{"formula": "C12H9ClN2O2Ru", "sg": "P-1", "case": "99Ru Mössbauer spectrum", "xc": "r2SCAN+rVV10", "isomer shift against Ru metal (Ru) [mm/s]": -0.03, "quadrupole coupling (Ru) [mm/s]": 0.20, "field gradient Vzz (Ru) [×10²¹ V/m²]": 2.64, "field gradient's asymmetry (Ru)": 0.40}
{"formula": "RuNi5Cr2", "sg": "Immm, no. 71", "case": "99Ru Mössbauer parameters", "xc": "r2SCAN", "isomer shift against Ru metal (Ru) [mm/s]": 0.05, "quadrupole coupling (Ru) [mm/s]": 0.34, "field gradient Vzz (Ru) [×10²¹ V/m²]": 4.36, "field gradient's asymmetry (Ru)": 0.33}
{"formula": "Nb4RuS8", "sg": "P6_3/mmc, no. 194", "case": "99Ru Mössbauer parameters", "xc": "r2SCAN", "isomer shift against Ru metal (Ru) [mm/s]": -0.63, "quadrupole coupling (Ru) [mm/s]": 0.56, "field gradient Vzz (Ru) [×10²¹ V/m²]": 7.29, "field gradient's asymmetry (Ru)": 0.00}
{"formula": "RuFeSb6", "sg": "C2/m, no. 12", "case": "99Ru Mössbauer parameters", "xc": "r2SCAN+rVV10", "isomer shift against Ru metal (Ru) [mm/s]": -0.45, "quadrupole coupling (Ru) [mm/s]": -0.12, "field gradient Vzz (Ru) [×10²¹ V/m²]": -1.54, "field gradient's asymmetry (Ru)": 0.79}
{"formula": "RuAg3Cl2F6", "sg": "C2/m, no. 12", "case": "99Ru Mössbauer parameters", "xc": "r2SCAN", "isomer shift against Ru metal (Ru) [mm/s]": -0.05, "quadrupole coupling (Ru) [mm/s]": -0.35, "field gradient Vzz (Ru) [×10²¹ V/m²]": -4.49, "field gradient's asymmetry (Ru)": 0.07}
{"formula": "Sn2Ru2CaB", "sg": "P4/mmm, no. 123", "case": "99Ru Mössbauer parameters", "xc": "r2SCAN", "isomer shift against Ru metal (Ru) [mm/s]": -0.50, "quadrupole coupling (Ru) [mm/s]": -0.34, "field gradient Vzz (Ru) [×10²¹ V/m²]": -4.37, "field gradient's asymmetry (Ru)": 0.70}
{"formula": "CaFeRuGe2", "sg": "I-4m2", "case": "99Ru Mössbauer spectrum", "xc": "r2SCAN", "isomer shift against Ru metal (Ru) [mm/s]": -0.42, "quadrupole coupling (Ru) [mm/s]": 0.00, "field gradient Vzz (Ru) [×10²¹ V/m²]": 0.025, "field gradient's asymmetry (Ru)": 0.00}
{"formula": "Li2RuO3 (lithium ruthenate)", "sg": "C2/m, no. 12", "case": "99Ru Mössbauer parameters", "xc": "r2SCAN", "isomer shift against Ru metal (Ru) [mm/s]": -0.23, "quadrupole coupling (Ru) [mm/s]": -0.81, "field gradient Vzz (Ru) [×10²¹ V/m²]": -10.5, "field gradient's asymmetry (Ru)": 0.63}
{"formula": "K2RuONCl5 (potassium pentachloronitrosylruthenate(II))", "sg": "Pnma, no. 62", "case": "99Ru Mössbauer parameters", "xc": "r2SCAN", "isomer shift against Ru metal (Ru) [mm/s]": -0.35, "quadrupole coupling (Ru) [mm/s]": 0.31, "field gradient Vzz (Ru) [×10²¹ V/m²]": 4.05, "field gradient's asymmetry (Ru)": 0.19}
{"formula": "Pd8Ru", "sg": "I4/mmm, no. 139", "case": "99Ru Mössbauer parameters", "xc": "r2SCAN", "isomer shift against Ru metal (Ru) [mm/s]": -0.30, "quadrupole coupling (Ru) [mm/s]": -0.03, "field gradient Vzz (Ru) [×10²¹ V/m²]": -0.40, "field gradient's asymmetry (Ru)": 0.00}
{"formula": "Bi2RuZr6", "sg": "P-62m, no. 189", "case": "99Ru Mössbauer parameters", "xc": "r2SCAN", "isomer shift against Ru metal (Ru) [mm/s]": 0.30, "quadrupole coupling (Ru) [mm/s]": 1.33, "field gradient Vzz (Ru) [×10²¹ V/m²]": 17.1, "field gradient's asymmetry (Ru)": 0.00}
{"formula": "Ce2RuZn4", "sg": "P4/nmm", "case": "99Ru Mössbauer spectrum", "xc": "r2SCAN", "isomer shift against Ru metal (Ru) [mm/s]": -0.40, "quadrupole coupling (Ru) [mm/s]": 1.66, "field gradient Vzz (Ru) [×10²¹ V/m²]": 21.4, "field gradient's asymmetry (Ru)": 0.01}